formula  system  functional  remark  result
bare NiSi(010), in the setting Pnma, whose b is the shortest axis  C atom (in C4F6, which has no bond to the surface; bonded to F and 2 C; one of 2 alike) of reacted octafluorocyclobutane (split into C4F6 (with no bond to the surface) and 2 × F (on Si)), coverage 0.89 per nm²  PBEsol ΔSCF on r2SCAN+rVV10 geometries  its lab check passed, but had no case like this; the thin slab distorts; the surface is metastable, as it has a lower form; other products may be lower; a charge-transfer final state, so the main line may lie higher  binding energy of the C 1s photoemission line (zero at the Fermi level, calibrated using one measured line) 287.43 eV
amorphous SiO2 with 4.1 OH groups/nm²  C atom (in C12H33HfN4; bonded to 2 H, N and C; C-N 1.48 Å, C-C 1.52 Å) of reacted Hf(NEtMe)4 (turned into C12H33HfN4 (with H from the slab, on O)), adsorption density 0.69 nm⁻²  PBEsol ΔSCF on r2SCAN+rVV10 geometries  its lab check passed, but had no case like this; one small patch, and a learned potential made the glass; the surface is metastable, as it has a lower form; other products may be lower  BE(C 1s) relative to E_vac of the surface prior to adsorption (single-line experimental calibration) 290.81 eV
bare (110) face of NiAl  C atom (in a molecule with no bond to the surface; bonded to 2 H and 2 C; one of 2 alike) of intact adsorbed Ru(EtCp)2, adsorption density 1.08 nm⁻²  r2SCAN ΔSCF on r2SCAN+rVV10 geometries  its lab check passed, but had no case like this; the hole is probably overscreened in this small cell  binding energy of the C 1s photoemission line (zero at the Fermi level, calibrated using one measured line) 285.23 eV
pristine (001) facet of m-HfO2  C atom (in C2H5S; bonded to 2 H, C and S) of reacted EtSH (split into C2H5S (on Hf) and H (on O)), adsorption density 0.95 nm⁻²  PBEsol ΔSCF on r2SCAN+rVV10 geometries  its lab check passed, but had no case like this; the surface is metastable, as it has a lower form; other products may be lower  BE(C 1s) relative to E_vac of the surface prior to adsorption (single-line experimental calibration) 290.41 eV
uncovered (110) face of tungsten  C atom (in C8H10O2Ru; bonded to O and Ru, and to 3 W of the surface; C-O 1.31 Å, C-Ru 2.03 Å, C-surface W 2.19 to 2.33 Å) of reacted tricarbonyl(2,3-dimethylbutadiene)ruthenium (split into C8H10O2Ru (on W) and CO (on W)), adsorption density 0.88 nm⁻²  PBEsol ΔSCF on r2SCAN+rVV10 geometries  its lab check passed, but had no case like this; other products may be lower  binding energy of the C 1s photoemission line (zero at the Fermi level, calibrated using one measured line) 285.09 eV
NH2/NH-terminated β-Si3N4(0001) with 6.0 NH2 nm⁻² and 6.0 NH nm⁻²  C atom (in C4H14N3Ti; bonded to 3 H and N; one of 4 alike) of the adsorbed product of the step N-Ti(NMe2)3* + NH3 → N-Ti(NH2)(NMe2)2* + HNMe2 (earlier: Ti(NMe2)4 binds at N-H and loses NMe2 as HNMe2), adsorption density 0.67 nm⁻²  r2SCAN ΔSCF on r2SCAN+rVV10 geometries  its lab check passed, but had no case like this; the product may have lower forms  BE(C 1s) relative to E_vac of the surface prior to adsorption (single-line experimental calibration) 289.82 eV
uncovered (110) face of molybdenum  C atom (in C4H10Ga; bonded to 3 H and C; C-C 1.52 Å) of reacted GaEt3 (split into C4H10Ga (on Mo) and C2H5 (on Mo)), adsorption density 0.89 nm⁻²  RPBE ΔSCF on r2SCAN+rVV10 geometries  its lab check passed, but had no case like this; other products may be lower  binding energy of the C 1s photoemission line (zero at the Fermi level, calibrated using one measured line) 284.67 eV
gaseous (dimethylamino)trimethylsilane (SiMe3(NMe2))  C atom (bonded to 3 H and N; one of 2 alike), free molecule  RPBE ΔSCF on r2SCAN+rVV10 geometries  -  C 1s core ionization energy (vacuum-level reference, calibrated using one measured peak) 291.08 eV; XPS chemical shift of C 1s vs. C bonded to 4 H in CH4(g) 0.24 eV
hydrogen-passivated Si(100)-2×1 surface with a single H on every dimer atom  C atom (in C4H10AlO; bonded to 3 H and C; one of 2 alike) of the adsorbed product of the step Si-H* + AlMe2(OiPr) → Si-AlMe(OiPr)* + CH4, adsorption density 0.85 nm⁻²  HSE06 ΔSCF on r2SCAN+rVV10 geometries  its lab check passed, but had no case like this; the product may have lower forms  BE(C 1s) relative to E_vac of the surface prior to adsorption (single-line experimental calibration) 289.29 eV
(111)-oriented CoSi2 with a bare surface ending in the atomic planes Si, Co, Si  C atom (in C2H5; bonded to 3 H and C; one of 2 alike) of reacted AlEt3 (split into C2H5Al (on Co and Si) and 2 × C2H5 (on Si)), adsorption density 0.91 nm⁻²  r2SCAN ΔSCF on r2SCAN+rVV10 geometries  its lab check passed, but had no case like this; other products may be lower  binding energy of the C 1s photoemission line (zero at the Fermi level, calibrated using one measured line) 284.14 eV
bare (110) face of RuAl  C atom (bonded to 3 H and C) of intact adsorbed acetylacetone (enol), adsorption density 1.00 nm⁻²  PBEsol ΔSCF on r2SCAN+rVV10 geometries  its lab check passed, but had no case like this  binding energy of the C 1s photoemission line (zero at the Fermi level, calibrated using one measured line) 284.82 eV
bare (100) face of TiN  C atom (bonded to 3 C and Ru; one of 2 alike) of intact adsorbed tricarbonyl(2,3-dimethylbutadiene)ruthenium, adsorption density 0.86 nm⁻²  PBEsol ΔSCF on r2SCAN+rVV10 geometries  its lab check passed, but had no case like this; a charge-transfer final state, so the main line may lie higher  binding energy of the C 1s photoemission line (zero at the Fermi level, calibrated using one measured line) 285.48 eV